First-principles data

crystal; theory; remark; result
nitrogen-doped ZnO with a dopant concentration of 10^18.3 cm⁻³, grown at 700 °C with anion share 0.9 and a hydrogen partial pressure of 10^−0.5 bar; r2SCAN; hydrogen from H2 or its compound with the anion, whichever gives it the lower chemical potential; "Fermi level at 300 K 1.17 eV; acceptor level 0.627 eV; supersaturation 2.17 eV"
cubic GaN, doped with 10^18 cm⁻³ Mg, grown at 1350 °C with anion share 1; r2SCAN; -; Fermi level at 300 K 0.136 eV